Computed values

With DFT-r2SCAN, we obtain for YCo3Ti2N4 (space group C2/m) an energy of formation of -1.06 eV/atom. Calculations on LiCd₃Co₄Mn₈S₁₆ (space group P-4m2) with DFT-r2SCAN yield an energy of formation of -0.90 eV/atom. Calculations on corundum-type dititanium trioxide (space group R-3c) with DFT-r2SCAN yield an energy of formation of -3.16 eV/atom. In the lab, it shows a formation enthalpy of -1518 kJ/mol (298 K). Calculations on Fe₅OsAl₂ (space group P-4m2) with DFT-r2SCAN yield an energy of formation of -0.17 eV/atom. With DFT-r2SCAN, we obtain for MgTaO3 (space group P-1) an energy of formation of -2.89 eV/atom. With DFT-r2SCAN, we obtain for SrCaSn₄ (space group P-3m1) an energy of formation of -0.54 eV/atom. With DFT-r2SCAN, we obtain for IrAsS₃ (space group Pnma) an energy of formation of -0.42 eV/atom. Calculations on V₃Mn₃Fe₄Si₂C₂ (space group F-43m) with DFT-r2SCAN yield an energy of formation of -0.28 eV/atom. Calculations on ZnAl₂B₂ON₄ (space group P2₁) with DFT-r2SCAN yield an energy of formation of -1.50 eV/atom. With DFT-r2SCAN, we obtain for BiPtRhIrO6 (space group C2) an energy of formation of -0.67 eV/atom. Calculations on NaLiGaGe (space group P-3m1) with DFT-r2SCAN yield an energy of formation of -0.28 eV/atom. With r²SCAN+rVV10, we obtain for Fe2AlSbS5 (space group P21) an energy of formation of -0.46 eV/atom. Calculations on Ta₂SbO₇ (space group R-3) with r²SCAN+rVV10 yield an energy of formation of -2.35 eV/atom. With DFT-r2SCAN, we obtain for ZrCrGe2 (space group Pbam) (no spin) an energy of formation of -0.41 eV/atom. With DFT-r2SCAN, we obtain for CdAuS₂ (space group C2/m) an energy of formation of -0.35 eV/atom. Calculations on Sr2Sc2O5 (space group P21/c) with DFT-r2SCAN yield an energy of formation of -3.47 eV/atom.